At the r2SCAN+rVV10 level, AuZnBi in Cmcm shows a mean atomic volume of 22 Å³ per atom.
According to r²SCAN, Co12 Gd2 P7 in P6̄ has a mean atomic volume of 12 Å³ per atom.
According to r²SCAN, Pb5TeO8 in P21/c has a mean atomic volume of 17 Å³ per atom.
According to r²SCAN, Al9 Ba1 Pd1 in P6₃/mmc has a mean atomic volume of 19 Å³ per atom.